{"formula": "substitutional Cu on the Ti site in amorphous TiSi", "case": "unweighted average over sites", "xc": "PBEsol on r²SCAN geometries", "remark": "not checked against measurements; a learned potential made the glass; some hops differ from the host atom's; sites were chosen for an easy hop of the host's atom", "binding energy to a neighbouring Ti vacancy (positive if they attract) [eV]": -0.11}
{"formula": "substitutional Zr on the Ti site in amorphous Ti₄₂C₁₇N₄₁", "case": "unweighted average over sites", "xc": "PBEsol on r²SCAN geometries", "remark": "not checked against measurements; a learned potential made the glass; some hops differ from the host atom's; sites were chosen for an easy hop of the host's atom", "binding energy to a neighbouring Ti vacancy (positive if they attract) [eV]": 0.22, "activation energy of the vacancy hop relative to Ti's own (barrier difference less binding) [eV]": -0.59}
{"formula": "substitutional Ir on the Ti site in amorphous TiN", "case": "unweighted average over sites", "xc": "PBEsol on r²SCAN geometries", "remark": "not checked against measurements; a learned potential made the glass; some hops don't start from their lowest state; some hops differ from the host atom's; sites were chosen for an easy hop of the host's atom", "binding energy to a neighbouring Ti vacancy (positive if they attract) [eV]": -0.31, "activation energy of the vacancy hop relative to Ti's own (barrier difference less binding) [eV]": -0.45}
{"formula": "Si on Ti's site in amorphous Ti42C17N41", "case": "mean over sites", "xc": "RPBE on r²SCAN geometries", "remark": "not checked against measurements; a learned potential made the glass; some hops differ from the host atom's; sites were chosen for an easy hop of the host's atom", "binding energy to a neighbouring Ti vacancy (positive if they attract) [eV]": 0.10}
{"formula": "substitutional Ir on the Ti site in amorphous TiB₂", "case": "unweighted average over sites", "xc": "RPBE on r²SCAN geometries", "remark": "not checked against measurements; a learned potential made the glass; some hops differ from the host atom's; sites were chosen for an easy hop of the host's atom", "binding energy to a neighbouring Ti vacancy (positive if they attract) [eV]": 0.06, "activation energy of the vacancy hop relative to Ti's own (barrier difference less binding) [eV]": -0.43}
{"formula": "substitutional La on the Ti site in amorphous TiN", "case": "unweighted average over sites", "xc": "PBEsol on r²SCAN geometries", "remark": "not checked against measurements; a learned potential made the glass; some hops differ from the host atom's; sites were chosen for an easy hop of the host's atom", "binding energy to a neighbouring Ti vacancy (positive if they attract) [eV]": 0.65, "activation energy of the vacancy hop relative to Ti's own (barrier difference less binding) [eV]": -1.27}
{"formula": "substitutional Hf on the Ti site in amorphous TiN", "case": "unweighted average over sites", "xc": "r2SCAN", "remark": "not checked against measurements; a learned potential made the glass; sites were chosen for an easy hop of the host's atom", "binding energy to a neighbouring Ti vacancy (positive if they attract) [eV]": 0.15, "barrier to hop into a neighbouring Ti vacancy [eV]": 1.75, "activation energy of the vacancy hop relative to Ti's own (barrier difference less binding) [eV]": 0.28}
{"formula": "substitutional Ru on the Ti site in amorphous TiB₂", "case": "unweighted average over sites", "xc": "RPBE on r²SCAN geometries", "remark": "not checked against measurements; a learned potential made the glass; some hops differ from the host atom's; sites were chosen for an easy hop of the host's atom", "binding energy to a neighbouring Ti vacancy (positive if they attract) [eV]": -0.01, "activation energy of the vacancy hop relative to Ti's own (barrier difference less binding) [eV]": -0.06}